DFT results

We ran HSE06 on r²SCAN+rVV10 geometries on monolayer boron phosphide on a polar monolayer of CuInP2Se6 (2×2 on 1×1 cells, the polar layer strained to fit, the polar layer's dipole away from boron phosphide, which lies on its side without the Cu) (remark: not checked against measurements) and found that its calculated band gap Eg is 1.2 eV.
When monolayer boron phosphide on a polar monolayer of α-In2Se3-type Ga2Se3 (2×2 on √3×√3 cells, rotated by 30°, the polar layer strained to fit, the polar layer's dipole towards boron phosphide, which lies on its fourfold side) is calculated with HSE06 on r²SCAN+rVV10 geometries (remark: not checked against measurements), the calculated band gap Eg is 0.9 eV.
When P-substituted zinc blende Al0.67Sc0.33N (2.08% of anion sites) (zero stress, one Al32Sc16PN47 special quasirandom structure (SQS)) is calculated with DFT (PBEsol) (remark: the same calculation in HSE06 missed its lab check), the calculated band gap Eg (counting any defect levels) is 2.2 eV.
When erbium-doped tetragonal HfO2 (space group P42/nmc) with Er on 6.25% of its cation sites and compensating vacancies on 1.56% of its O sites (epitaxially strained to the (001) plane of the polar phase at 0% biaxial strain, in its own lowest-energy orientation, single Hf30Er2O63 SQS) is calculated with DFT (PBEsol) (remark: not checked against measurements; the tetragonal cell is distorted, and is tetragonal only on average; 4f levels left out), the calculated band gap Eg (counting any defect levels) is 4.4 eV.
When a bilayer of GaSe-type GaInS2 (S-In-Ga-S from the bottom) on GaSe in AbbA CaaC stacking (sites lettered from the bottom, anions in capitals, strained to a common lattice) is calculated with HSE06 on r²SCAN+rVV10 geometries (remark: not checked against measurements), the calculated band gap Eg is 2.0 eV.
When Pca2_1 HfO2:(Al,Y) with 3.12% Al and 3.12% Y on the cation sublattice and 1.56% charge-compensating V_O on the O sublattice (unstressed, one Hf30AlYO63 SQS, uniform polarization inversion, SA-type oxygen displacement across the cation planes, Pbcm structure on the path) is calculated with HSE06 on r²SCAN+rVV10 geometries, the calculated band gap Eg (at the transition state) is 5.2 eV.
When Pca2₁ ZrO2 with 12.5% Sc on cation sites, compensated by vacancies on 3.12% of O sites ((001) film, +2% biaxial strain, one Zr28Sc4O62 SQS, lowest-barrier unconstrained switching path found, 32 f.u.) is calculated with HSE06 on r²SCAN+rVV10 geometries (remark: the polar phase is strongly distorted), the calculated band gap Eg (at the transition state) is 5.4 eV.
When Pca2₁ ZrO2 with 6.25% Ba on cation sites, compensated by vacancies on 3.12% of O sites ((111) film, in-plane biaxial strain -2%, a single quasi-random Zr30Ba2O62 configuration) is calculated with DFT-LDA (remark: not checked against measurements), the calculated band gap Eg (counting any defect levels) is 3.6 eV.
When antipolar orthorhombic (Pbca) HfO2 doped with 6.25 cat.% Sc, charge-compensated by oxygen vacancies on 1.56% of the O sites (epitaxially strained to the (111) plane of the polar phase at +1% biaxial strain, in its own lowest-energy orientation, single Hf30Sc2O63 SQS) is calculated with DFT (PBEsol) (remark: not checked against measurements), the calculated band gap Eg (counting any defect levels) is 3.6 eV.
We ran HSE06 on r²SCAN+rVV10 geometries on non-polar orthorhombic (Pbcn) HfO2 with Mg on 3.12% of the cation sites and W on 3.12% of the cation sites (stress-free, one quasi-random Hf30MgWO64 cell) (remark: not checked against measurements) and found that its calculated band gap Eg (counting any defect levels) is 4.4 eV.
We ran r²SCAN+rVV10 on wurtzite ZnO:In with 8.33% cation-site substitution and 4.17% of cation sites vacant for charge compensation (zero stress, one Zn42In4O48 special quasirandom structure (SQS)) (remark: the same calculation in HSE06 missed its lab check) and found that its calculated band gap Eg (counting any defect levels) is 1.1 eV.
We ran HSE06 on r²SCAN+rVV10 geometries on a single quintuple layer of In2SeTe2 in the α-In2Se3 type with Te-In-Se-In-Te atomic sheets from the bottom (relaxation started from the polar configuration with the tetrahedral metal site below the octahedral one) (remark: not checked against measurements) and found that its calculated band gap Eg is 1.5 eV.